Computed values

- Hf6VAs2(10-10) slab (space group P-62m), 6.4 Å thick: r2SCAN surface energy σ 1.63 J m⁻²
- Zr4NiSn (space group P4/mcc), neutral vacancy on the Ni sublattice (VNi), vs. pure elements, 24 atoms/cell: LDA (remark: doubtful: it includes the strain energy of another functional's geometry) energy of formation 2.09 eV